Calculated properties

r2SCAN+rVV10 predicts that LaGeO2(PO4) in Pc has a net magnetization of 0.00 μB per atom.

r2SCAN+rVV10 gives Lu2HgSiO6 in P21/c a net magnetization of 0.00 μB per atom.

DFT-r2SCAN predicts that Ag3ScGeO5 in Cmc2_1 has a net magnetization of 0.00 μB per atom.

DFT-PBEsol predicts that TiVMn3Sn in P3m1 has a net magnetization of 0.33 μB per atom.

r2SCAN+rVV10 gives La2Sn2O5 in Pnma a net magnetization of 0.00 μB per atom.

r2SCAN+rVV10 predicts that Co2Zn in P-3m1 has a net magnetization of 0.00 μB per atom.

DFT-r2SCAN gives Sr2Ge2Si in Cmmm a net magnetization of 0.00 μB per atom.

r2SCAN+rVV10 predicts that ScHf(CN2)2N in C2/m has a net magnetization of 0.00 μB per atom.

DFT-r2SCAN gives SbO(AsO4) in C2/c a net magnetization of 0.00 μB per atom.

r2SCAN+U gives Ba2NiPdO5 in C2/m a net magnetization of 0.00 μB per atom.

DFT-r2SCAN gives NaReSiO6 in P-1 a net magnetization of 0.00 μB per atom.

r2SCAN+rVV10 gives CdO in P6_3/mmc a net magnetization of 0.00 μB per atom.

DFT-r2SCAN predicts that MgSc2TaS6 in Imma has a net magnetization of 0.00 μB per atom.

DFT-HSE06 predicts that Co3AuO6 in C2/m has a net magnetization of 0.00 μB per atom.

DFT-r2SCAN gives Rh2Si3Bi in P2/m a net magnetization of 0.00 μB per atom.

DFT-r2SCAN gives WPt in Pmma a net magnetization of 0.00 μB per atom.

r2SCAN+rVV10 gives Ga2RuOS2 in Pbcm a net magnetization of 0.00 μB per atom.

DFT-r2SCAN predicts that Mg3Si9B36C in R3m has a net magnetization of 0.00 μB per atom.

DFT-r2SCAN predicts that Mn2Co4GeP in I4_1/amd has a net magnetization of 1.38 μB per atom.

r2SCAN+rVV10 gives Sn2VO4F in P2_1/c a net magnetization of 0.00 μB per atom.

DFT-r2SCAN gives Ag2AlSn3Ge3 in Imma a net magnetization of 0.00 μB per atom.

r2SCAN+rVV10 predicts that AlSi2Bi in P222_1 has a net magnetization of 0.00 μB per atom.

DFT-r2SCAN predicts that Ti3WN6 in Pm has a net magnetization of 0.00 μB per atom.

DFT-r2SCAN predicts that Ga3AlO3 in Cmc2_1 has a net magnetization of 0.00 μB per atom.

r2SCAN+rVV10 gives BiSc3O6 in R-3m a net magnetization of 0.00 μB per atom.

DFT-r2SCAN predicts that Mn2C in Pnnm has a net magnetization of 1.77 μB per atom.

DFT-r2SCAN gives EuTiCr3As5 in Pnma a net magnetization of 0.00 μB per atom.

DFT-PBEsol gives Hf3O in R-3c a net magnetization of 0.00 μB per atom.

DFT-r2SCAN gives ordered Cs2.5K0.5CdO5N in P-1 a net magnetization of 0.00 μB per atom.

DFT-r2SCAN gives Y4O5 in P-43m a net magnetization of 0.21 μB per atom.

r2SCAN+U gives CuMgO2 in C2/m a net magnetization of 0.00 μB per atom.

DFT-r2SCAN gives CuVO3 in R-3c a net magnetization of 0.00 μB per atom.